Computed values

Crystal & Symmetry & System & Theory & Remark & Result \\
\hline
Hf₂Ti₃NbN₆ & No. 12 & - & PET-MAD-S 1.6 (machine-learned potential) & - & shear modulus (Hill average) 135.2 GPa; Young's modulus (Hill average) 341.8 GPa; Poisson's ratio (Hill average) 0.263; longitudinal speed of sound in a polycrystal 6.867 km/s; transverse speed of sound in a polycrystal 3.892 km/s; elastic Debye temperature 588.4 K \\
Sr₃CuFe₂O₆ & No. 123 & (001) plane strained biaxially by +1.6% & DFT-PBE & - & density of states within about 0.4 eV of the Fermi level 0.418 states/eV per atom; spin polarisation near the Fermi level -62.06 %; largest spin moment on one atom 2.978 μB \\
NiSc & No. 221 & in the NiTi lattice & DFT (LDA) & - & density of states within about 0.2 eV of the Fermi level 0.568 states/eV per atom; mean Fermi velocity 6.571 10⁵ m/s; largest spin moment on one atom 0.000 μB \\
GaAl2Sb2As & P3m1 & - & PET-OMat-S (machine-learned potential) & - & shear modulus (Hill average) 29.64 GPa; Young's modulus (Hill average) 74.35 GPa; elastic constant C11 93.24 GPa; elastic constant C12 31.27 GPa; elastic constant C13 24.69 GPa; elastic constant C33 106.5 GPa \\
Dy₁₁Co₄SnGe₅ & No. 8 & - & DFT-PBE & - & volume 22.9 Å³ per atom \\
TaHf₃N₄ & No. 166 & at 1.5 GPa & DFT-r2SCAN & - & lattice constant a 3.177 Å; density 14.23 g/cm³; mean distance to the nearest neighbour 2.237 Å; mean distance from the Hf site to its 6 nearest neighbours 2.249 Å \\
MgSb₂ & No. 139 & - & DFT-PBE & - & density of states within about 0.4 eV of the Fermi level 0.506 states/eV per atom \\
Pb2HfTiO6 & Pmm2 & +2.4% biaxial strain in the (100) plane & DFT-PBE & - & volume 14.4 Å³ per atom \\
CaCuOS & No. 47 & - & MACE-MPA-0 (machine-learned potential) & - & volume 16.7 Å³ per atom \\
ordered GaSe₀.₅S₀.₅ & No. 160 & - & PBE+D3(BJ) & - & theoretical band gap 1.14 eV \\
ordered SnS₀.₅Se₀.₅ & No. 38 & - & HSE06@PBE & doubtful & theoretical smallest direct gap 1.284 eV \\
ordered Ge₀.₁₂₅Si₀.₈₇₅ & No. 215 & - & DFT-PBE & without LO-TO splitting & highest zone-center phonon frequency 496 cm⁻¹ \\